Relaxed structures from a DFT study of the aqueous cleavage of the Zn-O bond of Zn(OH)(H2O)2-OZn(OH)(H2O)2 (a cluster model of an oxide of In, Ga, Zn or Sn, such as IGZO or ITO) by HF2⁻ with NH4⁺; 3 further explicit waters, its parts already together

They can include metastable forms and fragments. Learned potentials proposed many of the starting structures.

An intermediate (2 F, 21 H, 1 N, 10 O and 2 Zn atoms, singlet), relaxed in B3LYP-D4 in a continuum of water:
36
pbc="F F F"
O 1.125 0.502 -0.194
Zn -0.218 -0.989 0.242
O 0.899 -2.119 1.505
O -0.678 -1.87 -1.412
O -1.593 -0.123 1.344
Zn -1.265 1.69 2.037
O 1.573 -0.512 3.526
O -1.081 0.145 -3.039
O 1.772 -2.341 -2.388
F -0.083 1.499 3.554
F -0.199 2.58 0.634
N -2.889 2.842 2.432
O 1.598 0.476 -2.859
O -1.884 2.38 -1.517
O 3.011 -2.772 -0.012
H -1.032 -0.685 -2.468
H 1.184 -1.561 2.284
H 1.727 -2.403 1.028
H -1.344 -2.563 -1.303
H 1.963 -1.426 -2.671
H 0.934 0.253 3.561
H -2.467 -0.195 0.933
H -1.567 -0.099 -3.841
H 0.64 0.451 -3.113
H 0.831 -2.277 -2.063
H 0.718 1.374 0.059
H -2.623 3.783 2.736
H -3.482 2.953 1.605
H 1.522 -0.93 4.398
H -3.477 2.445 3.171
H 1.357 0.56 -1.157
H 1.985 1.237 -3.316
H -1.6 1.593 -2.03
H -1.251 2.449 -0.771
H 3.283 -3.701 0.018
H 2.61 -2.644 -0.914

An intermediate (2 F, 21 H, 1 N, 10 O and 2 Zn atoms, singlet), relaxed in B3LYP-D4 in a continuum of water:
36
pbc="F F F"
O 3.951 0.163 1.308
Zn 2.238 0.5 0.5
O 2.477 -0.429 -1.364
O 1.539 2.286 0.069
O 0.633 -0.379 1.308
Zn -1.202 -0.24 0.347
O -0.623 -1.936 -0.901
O -2.105 -1.827 1.62
O -0.563 1.218 -1.086
F -1.983 1.091 1.624
F 0.379 -0.507 -2.875
N -0.182 2.967 2.038
O 1.141 -2.958 0.968
O -2.225 -0.545 -3.433
O -3.04 -0.273 -0.841
H 3.955 0.453 2.23
H 1.683 -0.459 -1.976
H 2.791 -1.343 -1.293
H -3.575 -1.054 -0.633
H 2.157 2.879 -0.379
H 0.069 -2.437 -0.414
H -1.486 -2.561 1.76
H -2.29 -1.483 2.509
H -0.209 0.7 -1.848
H 0.535 -0.106 2.231
H -0.185 -1.546 -1.697
H -0.946 2.239 1.918
H 0.242 2.875 2.966
H -0.577 3.908 1.951
H 0.555 2.807 1.287
H 2.077 -3.065 0.745
H 1.036 -1.993 1.212
H -1.24 -0.513 -3.34
H -2.455 0.217 -3.985
H 0.227 1.723 -0.727
H -2.799 -0.37 -1.8

An intermediate (2 F, 21 H, 1 N, 10 O and 2 Zn atoms, singlet), relaxed in B3LYP-D4 in a continuum of water:
36
pbc="F F F"
O 1.559 -0.127 1.043
Zn 0.619 1.065 -0.218
O 1.441 1.16 -1.983
O 0.285 2.887 0.653
O -1.21 0.286 -0.462
Zn -1.189 -1.722 -0.471
O -1.31 -1.642 1.758
O -0.478 0.608 -3.686
O 0.8 -2.229 -0.299
F -2.494 -3.124 -0.411
F -0.779 2.586 2.891
N 0.632 0.406 3.51
O -2.473 0.816 1.867
O 2.223 -1.348 -2.45
O -1.234 -1.74 -2.641
H 2.516 0.009 0.989
H 2.053 1.897 -2.115
H 0.289 0.894 -3.099
H -0.133 2.807 1.585
H 1.081 3.431 0.753
H -1.923 -2.34 2.034
H -0.113 0.548 -4.582
H -1.584 0.624 -1.289
H 1.175 -1.514 0.315
H 1.276 -2.049 -1.152
H -1.908 1.502 2.302
H 0.017 -0.348 3.831
H 1.051 0.148 2.56
H 1.372 0.549 4.202
H 0.072 1.291 3.386
H -2.114 0.761 0.946
H -1.763 -0.788 1.984
H 1.88 -1.574 -3.327
H 1.989 -0.381 -2.321
H -0.911 -0.896 -3.067
H -0.715 -2.456 -3.038

The products' complex (2 F, 21 H, 1 N, 10 O and 2 Zn atoms, singlet), relaxed in B3LYP-D4 in a continuum of water:
36
pbc="F F F"
O 1.339 -0.271 -0.481
Zn 0.467 1.705 -0.408
O 0.227 1.38 -2.533
O -0.278 3.76 -0.699
O -1.604 1.169 -0.255
Zn -1.163 -1.84 1.479
O -1.658 -2.099 -0.532
O -1.864 -3.513 2.171
O -1.746 -0.057 1.99
F 0.799 -1.739 1.534
F -0.148 -1.161 -2.387
N 0.626 1.791 1.676
O 2.379 2.638 -0.835
O -1.971 -4.81 -0.121
O 3.89 0.408 -1.1
H 0.856 -0.741 -1.217
H -0.523 1.876 -2.895
H 3.033 -0.017 -0.846
H -1.133 3.913 -0.266
H 0.308 4.453 -0.355
H -1.778 -3.069 -0.66
H -1.291 -3.88 2.859
H -1.855 0.535 -0.943
H 1.177 -0.827 0.338
H -2.612 -0.063 2.423
H 2.679 3.221 -0.121
H 1.518 1.428 2.02
H 0.519 2.732 2.06
H -0.12 1.206 2.077
H -0.009 0.41 -2.624
H -1.757 0.685 0.635
H 3.074 1.934 -0.917
H -2.864 -5.165 -0.242
H -1.955 -4.434 0.816
H -1.064 -1.758 -1.267
H 4.502 0.204 -0.375

The reactants' complex (2 F, 21 H, 1 N, 10 O and 2 Zn atoms, singlet), relaxed in B3LYP-D4 in a continuum of water:
36
pbc="F F F"
O -3.363 -0.136 1.221
Zn -1.437 -0.253 1.375
O -0.981 -1.82 2.679
O -0.47 1.343 1.961
O -0.346 -0.741 -0.227
Zn 1.621 -0.112 -0.246
O 1.848 0.056 1.901
O 2.194 -2.187 -0.108
O 1.064 1.948 -0.14
F 0.409 2.23 -2.65
F 1.417 -2.513 2.312
N -1.694 0.65 -2.195
O 3.742 0.448 -0.339
O -3.795 1.719 -0.586
O 1.738 0.066 -2.381
H -3.739 -0.982 0.939
H -0.036 -2.164 2.533
H -1.571 -2.584 2.59
H -0.906 1.868 2.645
H 1.03 0.569 2.156
H 1.712 -0.867 2.231
H 3.154 -2.319 -0.152
H 1.925 -2.439 0.828
H 0.681 2.202 -1.02
H 0.356 1.956 0.557
H -0.377 -1.695 -0.388
H -0.981 1.363 -2.49
H -2.006 0.106 -3.003
H -2.513 1.102 -1.737
H -1.219 0.023 -1.493
H 4.239 -0.004 -1.04
H 4.217 0.241 0.482
H -4.714 1.667 -0.887
H -3.696 0.993 0.112
H 1.259 -0.647 -2.831
H 1.238 0.913 -2.605
